DFT results

According to r2SCAN with HSE06 band edges, a-HfO2 with a crystalline MoRh metal gate, with 2 O/nm² at the interface (remark: a learned potential made the glass; doubtful) has a p-type Schottky barrier of 3.452 eV.

At the r2SCAN with HSE06 band edges level, crystalline TiVN2 on amorphous ZrO2 with 2 O/nm² between them (remark: a learned potential made the glass; doubtful) shows a p-type Schottky barrier of 3.474 eV.

At the r2SCAN with HSE06 band edges level, a-Al2O3 with a MgW metal gate (remark: a learned potential made the glass; doubtful) shows a p-type Schottky barrier of 5.003 eV.

According to r2SCAN+rVV10 with HSE06 band edges, single-layer PbI2/NiSi2 (110) (remark: this method failed a lab check: a barrier's change between two contacts, against spectra) has a p-type Schottky barrier of 2.286 eV.